Calculated properties

A sheet of GeSeTe (Pmm2) (5 layers) was studied in r2SCAN+D3(BJ), where its calculated bandgap energy equals 0.00 eV.
NaC (sodium carbide) (Immm, no. 71) was studied in HSE12, where its calculated bandgap energy equals 5.20 eV.
Ag$_{12}$AlGa$_{5}$ (P-62m, no. 189) was studied in HSE12s, where its calculated bandgap energy equals 0.00 eV.
Within r2SCAN+SOC, a Ca$_{5}$LaN$_{4}$(0 1 0) slab (C2/m, no. 12) (slab thickness = 5.4 Å) is found to have a calculated bandgap energy of 0.00 eV.